First-principles data

At the r2SCAN level, Sr3IrN3 (space group P63/m) shows a lattice constant a of 7.685 Å and a lattice constant c of 5.296 Å. According to PBEsol, Fe2Ni9Pd (space group P4/mmm) has a lattice constant a of 3.527 Å and a lattice constant c of 10.53 Å. At the r2SCAN+D3(BJ) level, VSiTe (space group P4/nmm) shows a lattice constant a of 3.430 Å, a lattice constant c of 9.563 Å, a density of 6.098 g/cm³, a mean distance to the nearest neighbour of 2.568 Å and a mean spacing of the layers of 9.563 Å. At the r2SCAN level, CaGePRh2 (space group I4mm) shows a lattice constant a of 4.056 Å, a lattice constant c of 10.18 Å, a density of 6.931 g/cm³, a mean distance to the nearest neighbour of 2.528 Å and a shortest distance between two atoms of 2.349 Å. According to r2SCAN, Cu2CdGeS2Te2 (space group Fmm2) has a lattice constant a of 8.244 Å, a lattice constant b of 8.289 Å and a lattice constant c of 11.22 Å. At the PBEsol level, a Bi_Pb center in CdPb2S2Se (space group I4/mmm) (1 out of 10) shows a lattice constant a of 4.118 Å, a lattice constant c of 17.40 Å, a mean distance from the doped site to its 6 nearest neighbours of 2.860 Å and a change in volume per atom of -0.120 %. At the HSE06 level, Ge2STe (space group P21/m) shows a lattice constant a of 5.980 Å, a lattice constant b of 4.018 Å, a lattice constant c of 8.352 Å, a density of 5.102 g/cm³, a mean distance to the nearest neighbour of 2.579 Å and a β of the conventional cell of 98.47 °. According to r2SCAN, a Mg_Sn center (site 6 of 6) in GeSi7Sn6 (space group Imm2) (1 out of 12) has a lattice constant a of 4.129 Å, a lattice constant b of 4.188 Å, a lattice constant c of 42.54 Å, a mean distance from the doped site to its 4 nearest neighbours of 2.615 Å and a change in volume per atom of 0.121 %. According to r2SCAN, awaruite (FeNi3) has a lattice constant a of 3.514 Å. In experiments on it, a = 3.555 Å (L1_2). According to HSE06, a F_O center (site 4 of 5) in AlO5ScTi (space group Cmc21) (1 out of 30) has a lattice constant a of 3.775 Å, a lattice constant b of 9.839 Å, a lattice constant c of 9.756 Å, a mean distance from the doped site to its 3 nearest neighbours of 2.090 Å and a change in volume per atom of 0.679 %. According to PBEsol, BaP2Pd2 (space group Cmme) has a lattice constant a of 6.150 Å, a lattice constant b of 6.156 Å and a lattice constant c of 9.843 Å. According to r2SCAN, a Zn_Tl center (3-fold site) in LaP2S7Tl2 (space group C2/m) (doped with 25% zinc) has a lattice constant a of 21.29 Å, a lattice constant b of 6.812 Å, a lattice constant c of 9.688 Å, a mean distance from the doped site to its 3 nearest neighbours of 2.233 Å and a change in volume per atom of 4.413 %.